Calculated properties

Calculations on Hf6ON [R-3] with r2SCAN yield an absorption of a small sphere in water (400 to 700 nm) of 14 μm²/μm³ and an absorption of a small sphere in water (700 to 1350 nm) of 4.5 μm²/μm³.
With r2SCAN, we obtain for Sr2PtGa2 [C2/m] an absorption of a small sphere in water (400 to 700 nm) of 34 μm²/μm³ and an absorption of a small sphere in water (700 to 1350 nm) of 6.0 μm²/μm³.
With r2SCAN, we obtain for AgSmAs2 [P4/nmm] an absorption of a small sphere in water (400 to 700 nm) of 17 μm²/μm³ and an absorption of a small sphere in water (700 to 1350 nm) of 7.3 μm²/μm³.
With r2SCAN, we obtain for Pd6NiCo [P4/mmm] an absorption of a small sphere in water (400 to 700 nm) of 15 μm²/μm³ and an absorption of a small sphere in water (700 to 1350 nm) of 3.3 μm²/μm³.
With r2SCAN, we obtain for Cu4CsS3 [P4/mmm] an absorption of a small sphere in water (400 to 700 nm) of 5.1 μm²/μm³ and an absorption of a small sphere in water (700 to 1350 nm) of 7.4 μm²/μm³.
Calculations on Ga2AgCuSc4 [R-3m] with r2SCAN yield an absorption of a small sphere in water (400 to 700 nm) of 17 μm²/μm³ and an absorption of a small sphere in water (700 to 1350 nm) of 7.2 μm²/μm³.
With r2SCAN, we obtain for Sr2Zn3AlSn4 [P-4m2] an absorption of a small sphere in water (400 to 700 nm) of 11 μm²/μm³ and an absorption of a small sphere in water (700 to 1350 nm) of 5.2 μm²/μm³.
Calculations on Ag3Ca5 [P63/mcm] with r2SCAN yield an absorption of a small sphere in water (400 to 700 nm) of 58 μm²/μm³ and an absorption of a small sphere in water (700 to 1350 nm) of 3.7 μm²/μm³.